La2IrO5 [I4/m], at 7.5 GPa by DFT (PBEsol) => density of states within about 0.4 eV of the Fermi level 0.533 states/eV per atom
CdSnAs2 [Ama2, no. 40], (001) in-plane biaxial strain of +1.5% by r2SCAN meta-GGA => density of states within about 0.4 eV of the Fermi level 0.112 states/eV per atom, energy relative to the unstrained cell 2.292 meV/atom, mean in-plane stress, positive in tension 0.908 GPa
Sb6SeS5 [P1], at 0.5 GPa by DFT-LDA => density of states within about 0.4 eV of the Fermi level 0.143 states/eV per atom
FeCoRuGe [P3m1, no. 156], P3m1 ordering, 33% unlike pairs by r2SCAN meta-GGA => density of states within about 0.4 eV of the Fermi level 0.317 states/eV per atom, spin polarisation near the Fermi level 54.67 %, largest spin moment on one atom 3.200 μB
Ni2Au3CuSn6 [P-31m, no. 162], (0001) in-plane biaxial strain of -0.5% by DFT (PBEsol) (remark: doubtful: the average over energy may be far from the value at the Fermi level itself, and can even change the other way) => density of states within about 0.4 eV of the Fermi level 0.384 states/eV per atom
TaGe [Cmmm, no. 65] by BLYP => density of states within about 0.4 eV of the Fermi level 0.922 states/eV per atom
W2V2STe7 [P3m1, no. 156], (0001) in-plane biaxial strain of -2% by TM => density of states within about 0.4 eV of the Fermi level 0.417 states/eV per atom, spin polarisation near the Fermi level -3.23 %, largest spin moment on one atom 0.860 μB
Ag3TeSe4 [Cmmm, no. 65], +0.5% [001] uniaxial strain by DFT (PBEsol) (remark: doubtful) => density of states within about 0.4 eV of the Fermi level 0.431 states/eV per atom
ordered Hf0.5Ti1.5N [Imma, no. 74], at the lattice parameters of Ti3VN2 by DFT (PBEsol) => density of states within about 0.4 eV of the Fermi level 0.462 states/eV per atom
Hf4S6SeTe [P3m1, no. 156] by DFT-LDA => density of states within about 0.4 eV of the Fermi level 0.199 states/eV per atom
CoPtIr2Ge2Si6 [Pm], -1% biaxial strain in the (001) plane by r2SCAN meta-GGA => density of states within about 0.4 eV of the Fermi level 0.266 states/eV per atom, energy relative to the unstrained cell 1.511 meV/atom, mean in-plane stress, positive in tension -1.280 GPa
Ba4Co4SiGe3 [I4mm, no. 107], (001) in-plane biaxial strain of +0.5% by r2SCAN meta-GGA => density of states within about 0.4 eV of the Fermi level 0.700 states/eV per atom, energy relative to the unstrained cell 0.413 meV/atom, mean in-plane stress, positive in tension 0.459 GPa